DFT results

Crystal; Symmetry; System; Functional; Result
Li2VAlO4; No. 59; -; PBE0; "calculated energy gap between occupied and unoccupied states 3.457 eV; highest spin magnetic moment among all atomic sites 1.462 μ_B"
ordered Sc0.5Al0.5N; No. 164; -; DFT (LDA); calculated energy gap between occupied and unoccupied states 0.199 eV
Ge (germanium); No. 164; -; LAK; calculated energy gap between occupied and unoccupied states 0.141 eV
anatase hafnium(IV) oxide; -; palladium incorporated on the hafnium sublattice, doped at 1 in 10, biaxially strained by -0.5% in the (001) plane; PBE0@PBE; calculated energy gap between occupied and unoccupied states 4.330 eV
ordered GeAs0.5P0.5; -; silicon incorporated on the arsenic sublattice (site 3 of 3) in a sheet, 16.7% Si doping; HSE03; "calculated energy gap between occupied and unoccupied states 0.942 eV; total magnetization of the cell 1 μ_B; highest spin magnetic moment among all atomic sites 0.229 μ_B"
GeSi5C5Sn; No. 8; indium incorporated on the silicon sublattice (next to 3 C), sublattice concentration 1/15; PBE+D3; calculated energy gap between occupied and unoccupied states 0.000 eV
Cu2CdGeTe4; No. 5; phosphorus incorporated on the tellurium sublattice (site 1 of 2), doped at 1 in 20, biaxially strained by +0.75% in the (110) plane; r2SCAN+rVV10; calculated energy gap between occupied and unoccupied states 0.000 eV
In4AsP3; P-43m; Si substituting for P, 1 in 12; DFT-PBE; "calculated energy gap between occupied and unoccupied states 0.000 eV; calculated largest energy gap near the Fermi level 0.252 eV"
CoSbS (cobalt sulfoantimonide); No. 198; neutral vacant cobalt site, supercell size: 24 atoms; DFT-PBEsol; calculated energy gap between occupied and unoccupied states 0.000 eV
ordered In0.5Al0.5N; No. 156; neutral vacant indium site, supercell size: 36 atoms; DFT-HSE06; "calculated energy gap between occupied and unoccupied states 0.746 eV; total magnetization of the cell 3 μ_B; highest spin magnetic moment among all atomic sites 0.541 μ_B"
ZnAl6SiN8; No. 6; neutral vacant aluminum site (site 1 of 4), supercell size: 32 atoms; r2SCAN0; "calculated energy gap between occupied and unoccupied states 2.232 eV; total magnetization of the cell 3 μ_B; highest spin magnetic moment among all atomic sites 0.607 μ_B"
Ga4P3N; No. 8; -; DFT-PBEsol; calculated energy gap between occupied and unoccupied states 0.000 eV